## rocksalt indium monotelluride, r2SCAN lattice parameters and atomic positions
PBEsol + Boltzmann transport with a constant mean free path results
remark: the same calculation in r2SCAN missed its lab check; without dispersion, so weakly bound layers or chains may lie too far apart
initial slope dρ_H/dB of the ordinary Hall resistivity at 295 K (negative if electron-like): -3.59 ×10⁻¹⁰ m³/C

## gaseous AlHBr⁺, singlet, cation of: bromohydridoaluminium
ωB97X-D3(BJ) results
Hirshfeld charge on Al: 0.95 e
Hirshfeld charge on H: -0.02 e
Hirshfeld charge on Br: 0.08 e

## gaseous GeCl4(AsH3)
PBE0-D3(BJ) results
Ge-Cl bond length (central atom to ligand): 2.112 angstrom
Ge-As bond length (central atom to ligand): 4.136 angstrom
q_IAO of the central Ge: 1.03 e
q_Bader(Ge), central atom: 1.99 e

## aqueous-phase rupture of the Si–O linkage in Si(OH)₂F-OSiH₃, a cluster mimicking SiO₂, by HF₂⁻ in the presence of NH₄⁺, associative reaction path, 1 M etchant as a preformed complex, 3 added explicit waters
r2SCAN-D4/SMD//B3LYP-D4 results
remark: this method missed its lab check
relative Gibbs energy of the pre-reactive complex (25 °C, separated reactants as zero): -1.5 kJ/mol
Gibbs free energy of the first transition state (Si-F bond formation and H transfer) relative to the separated reactants at 25 °C: 26.9 kJ/mol
ΔG(INT) vs. separated reactants (adduct, 25 °C): 7.7 kJ/mol
Gibbs energy of the Si–O cleavage/H-transfer transition state TS2 at 25 °C relative to the reactants at infinite separation: 34.5 kJ/mol
Gibbs free energy of the product complex relative to the separated reactants at 25 °C: -5.0 kJ/mol

## an intermediate of the gas-phase silylation RhCl(CO)2 + SiHCl3 → Rh(SiCl3)(CO)2 + HCl, singlet, whose only reacting bonds are the old Rh-Cl and the new Rh-Si, off the path
ωB97X-D3(BJ) results
ΔS(298 K, 1 bar) relative to separated reactants: -168.8 J/(mol K)
bond length d_Rh–H of the additional bond between the two reacting species: 1.57 angstrom
MBO of the extra Rh–H bond between the two reactants: 0.79
overall charge on the first reactant's atoms by Hirshfeld (stockholder) partitioning: 0.11 e

## gas-phase dissociation Ga(OEt)3⁺ → Ga(OEt)2⁺ + OEt
ωB97M-V//ωB97X-D3(BJ) results
remark: not checked against measurements; a structure keeps a stray imaginary mode
E_diss at 0 K: 1.56 eV

## 2H-molybdenum disulfide, carbon at an interstitial site
G₀W₀@r2SCAN + r2SCAN+rVV10 relaxation energies results
remark: a lower state may be missing; not converged with the cell's size; not checked against measurements
acceptor ionization energy (0/−1): 0.69 eV
(−1/−2) double acceptor level above the valence band: 1.20 eV

## single H₂ molecule in an interstitial position in amorphous 1:5 In-Zn oxide
r2SCAN results
remark: a learned potential made the glass; not checked against measurements
standard deviation over void-adjacent sites of the lowest single-step barrier for H₂ dissociation into a metal-bound H and a hydroxyl in charge state 0: 0.17 eV
H₂ migration barrier standard deviation (lowest single hop per site, over sites next to voids, defect charge 0): 0.14 eV

## polar Pca2₁ phase of HfO₂ with 6.25 cat.% Y and 6.25 cat.% Ta, (001) film, ε_xx = ε_yy = -2%, single SQS cell (Hf₂₈Y₂Ta₂O₆₄)
LDA results
remark: not checked against measurements
ε_r^S (static, mean): 20.4
out-of-plane static relative permittivity of the film, strain-clamped: 20.8
ε_∞ (mean): 5.20
ε_aa(0) at fixed strain, a being the long axis: 18.2
low-frequency dielectric constant along [010], clamped cell: 22.1
static dielectric constant along the polar c axis at fixed strain: 20.8

## melt-quenched amorphous InGaZnO₄ (quench rate 3 K/ps), In atom (with a share of the trapped electrons; neighbours O at 2.21, 2.23, 2.29, 2.33 and 2.60 Å; nearest metal Ga at 2.60 Å; 1.83 Å from the defect) at an O vacancy holding one H (charge -1; as H on metal; the missing O was bonded to 2 In and 1 Ga; nearest metals Ga at 1.5 Å, In at 1.8 Å, In at 2.3 Å, Zn at 3.1 Å and Zn at 3.2 Å)
HSE06 on r2SCAN geometries results
remark: such values missed their lab check, which had only other elements; a learned potential made the glass; it may ionize in a larger cell; metals trap two of the electrons, and in HSE06 such forms are almost never as stable as charge +1
C_Q (e²qQ/h) of ¹¹⁵In: -275 MHz
asymmetry parameter of the nuclear quadrupole interaction: 0.71

## amorphous InZnO_x (In/Zn = 2/1), O atom (bonded to 1 In and 3 Zn; 3.99 Å from the defect) at interstitial H (charge -1; as a hydroxyl; nearest metals In at 2.6 Å, Zn at 2.7 Å, In at 2.7 Å, In at 2.7 Å and Zn at 2.8 Å)
LAK on r2SCAN geometries results
remark: such values missed their lab check; a learned potential made the glass; it may ionize in a larger cell; metals trap two of the electrons, and in HSE06 such forms are almost never as stable as charge +1; the sign means little, as η is near 1
¹⁷O C_Q: -0.99 MHz

## alpha-beryllium oxide, tantalum-for-beryllium substitution
r2SCAN results
remark: this charge state isn't settled
nearest-neighbour Ta–O distance, charge state 0: 1.94 angstrom
distance of the Ta atom from the lattice site, charge 0: 0.33 angstrom

## amorphous SiO₂ with 4.1 OH per 100 Å² of surface, bis(ethylcyclopentadienyl)ruthenium adsorbed on a full inhibitor layer of butyltrihydroxysilane (bound by Si(nBu)(OH)3 + H* → SiC4H11O2* + H2O; 2.8 per nm²), slab cell with a surface area of 1.45 nm²
transition-state theory on r2SCAN+rVV10 results
remark: not checked against measurements; one patch of a glass that a learned potential made; the slab has a lower form; with estimated vibrations
Arrhenius activation energy E_a,des for desorption of the intact molecule, T = 250 °C: 0.76 eV
log10(ν_des / s⁻¹) for desorption of the intact molecule at 250 °C: 18.2
log10(k_des/s⁻¹) for molecular desorption at 150 °C: 9.1
log10(k_des/s⁻¹) for molecular desorption at 250 °C: 10.9
log10(k_des/s⁻¹) for molecular desorption at 350 °C: 12.0

## OH⁻-mediated In–As bond scission in the InAs model cluster InCl₂(H₂O)-AsH₂ in water, 1 M etchant, +3 explicit H2O, hydrolytic cleavage
ωB97M-V/C-PCM//B3LYP-D4 results
remark: this method missed its lab check; the metal has fewer neighbors than in many solids, so may react far more easily than its film; the metal may hold too few waters; ωB97M-V's barriers on metals are below measured ones
ΔG‡ at 25 °C (maximum rise in G from the reactants or any prior minimum): 116.9 kJ/mol
log10 of the pseudo-first-order Eyring rate constant per bond in s⁻¹ at 25 °C and 1 mol/L etchant: -7.7

## hydroxylated monoclinic ZrO₂(1̄11) with 4.5 bridging OH nm⁻², reaction O-H* + Hf(NMe2)4 → O-Hf(NMe2)3* + HNMe2 (Hf(NMe2)4 = tetrakis(dimethylamido)hafnium) at a full inhibitor layer of (dimethylamino)trimethylsilane (bound by SiMe3(NMe2) + H* → SiC3H9* + C2H7N; 3.0 per nm²), less one molecule per cell,, slab cell with a surface area of 1.33 nm²
r2SCAN+rVV10 results
transition-state H–N distance (reacting atoms): 1.34 angstrom
transition-state Hf–O distance (reacting atoms): 2.21 angstrom
transition-state O–H distance (reacting atoms): 1.21 angstrom
transition-state Hf–N distance (reacting atoms): 2.18 angstrom

## tetragonal (P42/nmc) HfO2 with Ti on 6.25% of the cation sites, clamped to the polar phase's (001) plane at -3% biaxial strain, in its own lowest orientation, one quasi-random Hf30Ti2O64 cell
LDA results
remark: not checked against measurements; the tetragonal cell is distorted, and is tetragonal only on average
ε_∞ (mean): 5.26

## reaction Mo(N(CH3)2)4(g) + 4 SiH3Cl(g) → MoSi2(s) + 4 CH3NCH2(g) + 2 SiCl2(g) + 8 H2(g)
ωB97M-V with measured sublimation enthalpies and rev-vdW-DF2's formation energy of the solid results
remark: this method missed its lab check
ΔH_r at 298 K: 2.92 eV

## Ti impurity at the Σ9 (114)[11̄0] symmetric tilt grain boundary in face-centered cubic Cu, 1.08 nm² per solute atom
RPBE results
remark: the same calculation in r2SCAN missed its lab check
energy change on moving the solute from a substitutional site in bulk Cu to the most stable segregation site: -0.33 eV

## SiIN(C(CH₃)(NCH₃))(CH₃)* → SiN(C(CH₃)(NCH₃))(CH₃)* + I* on the Si-terminated CoSi₂(111) surface
RPBE//rev-vdW-DF2 results
remark: not checked against measurements
reaction energy for separately adsorbed reactants and products: -0.69 eV

## hydroxylated monoclinic HfO₂(1̄11) with 2.3 terminal and 2.3 bridging OH/nm², reaction O-Hf(C5H5)(NMe2)2* + O3 → O-Hf(NMe2)2(C5H5O3)* (oxidant's insertion; following O-H* + HfCp(NMe2)3 → O-Hf(C5H5)(NMe2)2* + HNMe2; the grafted Hf is bonded to two O of the surface), lateral cell area of 1.31 nm²
transition-state theory on RPBE//r2SCAN+rVV10 results
remark: not checked against measurements; a barrierless path may exist; one determinant describes ozone poorly
common logarithm of the barrier-crossing frequency per free site, in s⁻¹, from the gas at 1 Torr and 100 °C: -5.1
common logarithm of the barrier-crossing frequency per free site, in s⁻¹, from the gas at 1 Torr and 200 °C: -3.7
common logarithm of the barrier-crossing frequency per free site, in s⁻¹, from the gas at 1 Torr and 300 °C: -2.7
common logarithm of the barrier-crossing frequency per free site, in s⁻¹, from the gas at 1 Torr and 400 °C: -2.0

## Hf(OtBu)4 adsorbed on hydroxylated α-Al2O3(0001), with 15.3 bridging OH per nm², coverage 0.73 × 10¹⁴ cm⁻², molecular state
r2SCAN+rVV10 results
net Bader charge of the adsorbate: 0.00 e
change in vacuum level on adsorption: -0.09 eV

## reaction cyclo[CH2CH2CHCHCH]* → CpH* + H* on N-terminated ε-TaN(10-11)
rev-vdW-DF2 results
remark: not checked against measurements
reaction energy for separately adsorbed reactants and products: -0.82 eV

## polar orthorhombic (Pca21) Hf0.5Zr0.5O2 with Al on 6.25% of the cation sites and compensating vacancies on 1.56% of the O sites, stress-free, one quasi-random Hf15Zr15Al2O63 cell, uniform polarization reversal through the tetragonal structure
LDA results
remark: not checked against measurements; the tetragonal structure is distorted
polarization switching barrier: 48.1 meV per formula unit
ΔE between final and initial polarization states, E_final − E_initial, with dopants kept on their original sites: 37.7 meV per formula unit
ferroelectric polarization P_s along c, half of the total reversal 2P_s: 47.0 μC/cm²

## amorphous mixed oxide of indium, gallium and zinc in the atomic proportions 5:1:6, Zn atom (bonded to 4 O at 1.93 to 2.04 Å), defect-free quenched configuration #4
r2SCAN results
remark: such values missed their lab check; a learned potential made the glass
⁶⁷Zn quadrupolar coupling constant C_Q: -19.7 MHz
asymmetry parameter of the nuclear quadrupole interaction: 0.76

## 4H-silicon carbide, pair made of a chlorine-for-carbon substitution and a vacant carbon site, 4H polytype, charge +2, spin 1/2, on the quasi-cubic site of C and the quasi-cubic site of C, about C1 symmetry, nucleus: C with 4 Si at 1.87 to 2.04 Å, 3.41 Å from the atom with the most spin
PBEsol on HSE06 geometries results
¹³C isotropic hyperfine parameter a_iso: 36.9 MHz
b(¹³C) (where A∥ = a + 2b): 3.93 MHz
net unpaired spin inside the atomic Voronoi polyhedron: 0.045 electrons

## vacancy-compensated Mg-doped HfO₂ (monoclinic, P21/c) with 6.25% Mg on cation sites and 3.12% vacancies on O sites, Hf₃₀Mg₂O₆₂ SQS supercell, one configuration, matched to the polar phase's (001) plane at +2% biaxial strain, own lowest-energy orientation
HSE06 on r2SCAN+rVV10 geometries results
remark: not checked against measurements
calculated bandgap (counting any defect levels): 5.3 eV

## a-Si₃N₄ with 4.3 NH₂/nm² and 4.3 NH/nm², reaction [C4H10N]H* + HfCp(NMe2)3 → [C4H10N]Hf(C5H5)(NMe2)2* + HNMe2 (HfCp(NMe2)3 = (cyclopentadienyl)tris(dimethylamido)hafnium) at a full inhibitor layer of butylamine (bound by BuNH2 → C4H11N*; 1.7 per nm²), less one molecule per cell,, cell footprint 1.16 nm², gas pressure set to 10 Pa
transition-state theory on ωB97M-V//r2SCAN+rVV10 results
remark: not checked against measurements; its edge-sharing tetrahedra may be unusually reactive; one patch of a glass that a learned potential made; the slab has a lower form; with estimated vibrations
log₁₀ of the net reaction rate per surface site (s⁻¹) at 150 °C, side reactions ignored: 2.8
log₁₀ of the net reaction rate per surface site (s⁻¹) at 250 °C, side reactions ignored: 1.7
log₁₀ of the net reaction rate per surface site (s⁻¹) at 350 °C, side reactions ignored: 0.9

## the reaction SiH3F* → SiH3* + F* on Si-terminated C54-TiSi2(111)
harmonic transition-state theory on optB88-vdW//rev-vdW-DF2 results
remark: the same calculation in rev-vdW-DF2 missed its lab check on barriers; the saddle has no imaginary mode on a rigid slab
log₁₀ of the forward rate constant k_f (s⁻¹) at 200 °C: 6.6
log₁₀ of the forward rate constant k_f (s⁻¹) at 300 °C: 7.6
log₁₀ of the forward rate constant k_f (s⁻¹) at 400 °C: 8.2
log10 k_b (s⁻¹ per site, unit coverages) at 300 °C: 7.6
log10 of the reaction probability per gas-surface collision at 300 °C: -5.0

## tantalum trialuminide (I4/mmm), tetragonal D0_22, Al excess of 0.2 at.%
PBEsol + dilute-defect thermodynamics results
remark: the same calculation in r2SCAN missed its lab check on diffusion in compounds; a lower path may exist
total effective activation energy (vacancy formation plus migration) for diffusion perpendicular to the c axis by Ta vacancies at 300 °C: 4.17 eV
effective E_a of diffusion by the divacancy mechanism at 300 °C, basal plane, sum of formation and migration energies: 4.30 eV

## neutral loss of NH₃ on electron ionization of gaseous HfF₃(NH₃) (products: HfF₃⁺ + NH₃ + 2 e⁻)
ωB97M-V//ωB97X-D3(BJ) results
remark: not checked against measurements
minimum energy thermochemically required for the reaction at 0 K: 8.89 eV

## Si + Hf system (two neutral atoms in free space), unrestricted formalism, lowest electronic state obtained
scalar-relativistic r2SCAN results
mean-square total spin ⟨S²⟩ at a distance of 0.25 Å: 2.06
mean-square total spin ⟨S²⟩ at a distance of 0.3 Å: 2.05
mean-square total spin ⟨S²⟩ at a distance of 0.35 Å: 2.03
mean-square total spin ⟨S²⟩ at a distance of 0.4 Å: 2.01
mean-square total spin ⟨S²⟩ at a distance of 0.45 Å: 2.00
mean-square total spin ⟨S²⟩ at a distance of 0.5 Å: 6.00

## iridium (Fm3̄m), S bound to a monovacancy, S coordinated by 8 Ir, vacancy formation energy included, S referenced to gas-phase S₂
r2SCAN+rVV10 on rescaled r2SCAN geometries results
remark: not checked against measurements
dissolution energy neglecting zero-point vibrations: 1.76 eV
ZPE-corrected solution energy (ZPE from r2SCAN): 1.78 eV